We ran rev-vdW-DF2 on the reaction cyclo[CCCHCHCH]* → CHCHCCCH* on Co/Si-terminated CoSi2(110) (remark: the barrier may be far too high, as the path may not begin at the reactant's lowest pose) and found that its TS bond distance of the cleaving C–C bond is 2.24 Å, its absolute value of the transition-state imaginary frequency, frozen slab is 242 cm-1, its net atomic Bader charges summed over the adsorbate in the transition state is -2.84 e and its E_ZPE(TS) − E_ZPE(IS) is -0.18 eV.
We ran rev-vdW-DF2 on the surface reaction CH3CH_ads → CH3_ads + CH_ads on Ni2Al3(10-11), Al termination and found that its TS bond distance of the cleaving C–C bond is 2.02 Å, its absolute value of the transition-state imaginary frequency, frozen slab is 618 cm-1, its net atomic Bader charges summed over the adsorbate in the transition state is -1.89 e and its E_ZPE(TS) − E_ZPE(IS) is -0.11 eV.